First-principles data

Q: What does PBEsol give for a free-standing 2D crystal of ZrSe2 (uniaxial strain of +6% in the sheet plane, transverse to the shortest primitive vector, no Poisson relaxation)?
A: The ionization potential (IP) is 5.6 eV.

Task: estimate the PBE result for Hf4ZrNbN6 (P3m1) (+3% biaxial strain in the (0001) plane).
Answer: electronic DOS in a window of about ±0.4 eV centered on the Fermi energy 0.334 states/eV per atom, E_strained − E_unstrained 25.91 meV atom⁻¹ and ⟨σ_∥⟩ (tension positive) 11.84 GPa

Q: What does PBE give for MgZn7O8 (R3m, No. 160) (ε_biax = -1.5% in the (10-10) plane)?
A: The direction-averaged hole mass m_h (harmonic mean) is 0.512 m0, the E_strained − E_unstrained is 3.372 meV atom⁻¹ and the ⟨σ_∥⟩ (tension positive) is -2.748 GPa.

Task: estimate the PBEsol result for MoCoNi (I4mm, No. 107) (at the lattice parameters of FeCoNi).
Answer: mean nearest-neighbour distance 2.398 Å and average Mo-site bond length (12 nearest neighbors) 2.510 Å

Q: What does PBEsol give for LiNiO2 (C2/m, No. 12)?
A: The magnetic moment is 0.2 Bohr magnetons per atom.

Q: What does LDA give for Zr3Co3Ge2Si (P-62m) (remark: doubtful: it includes the strain energy of another functional's geometry)?
A: The formation energy from the elements is -0.8 eV/atom.

Task: estimate the PBEsol result for TiMoCN (R3m, No. 160).
Answer: electronic DOS in a window of about ±0.2 eV centered on the Fermi energy 0.390 states/eV per atom and average electron speed at the Fermi level 5.229 10⁵ m/s

Task: estimate the optB88-vdW result for HfZrTa3NbC6 (Cm).
Answer: electronic DOS in a window of about ±0.4 eV centered on the Fermi energy 0.302 states/eV per atom

Task: estimate the PBEsol result for rhombohedral perovskite LaAlO3 (remark: without LO-TO splitting).
Answer: ω_max(Γ) 755 cm^-1

Task: estimate the vdW-DF2 result for Li2PdAl (F-43m) (remark: without LO-TO splitting).
Answer: ω_max(Γ) 399 cm^-1

Task: estimate the LDA result for HfW2TiSi4 (Pmm2, No. 25) (under 10 GPa pressure).
Answer: average volume per atom 14 Å^3/atom

Q: What does PET-MAD-S 1.6 (machine-learned potential) give for PbZnSSe (P3m1, No. 156)?
A: The average volume per atom is 28 Å^3/atom.